Substitutional vanadium on the In site (site 2 of 2) in indium monoantimonide-IV (Cmcm) (1 in 12) was studied in DFT-PBEsol (remark: doubtful), where its ΔE_sub equals 1.15 eV.
Substitutional Ca on the Sc site (8-fold site) in Sc5Si3 (P63/mcm) (1 in 30) was studied in DFT-r2SCAN, where its ΔE_sub equals 1.23 eV.
Bi substituting for Ti in Ca4TiN4 (P-1) (1 in 4) was studied in MACE-MPA-0+D3(BJ) (machine-learned potential), where its ΔE_sub equals 5.67 eV.
Within r2SCAN+rVV10, substitutional Pb on the Sn site in TaSn2S4Se2 (P-3m1) (1 in 8) is found to have a ΔE_sub of 1.33 eV.
Within MACE-MPA-0 (machine-learned potential), O substituting for N (next to 2 Ga and 2 In) in InGa3N4 (Pmm2) (1 in 16) is found to have a ΔE_sub of -2.56 eV.
Within PET-OMat-S (machine-learned potential), substitutional Mn on the Fe site in Heusler FeCo2Ga (1 in 8) is found to have a ΔE_sub of -0.17 eV.
Within DFT-PBEsol, substitutional Te on the Sb site in KBaSb (F-43m) (1 in 8) (remark: doubtful) is found to have a ΔE_sub of -0.74 eV.
In substituting for Si (4-fold site) in Zr2NiSi2 (C2/m) (1 in 12) was studied in DFT (LDA) (remark: doubtful: it includes the strain energy of another functional's geometry), where its ΔE_sub equals 1.91 eV.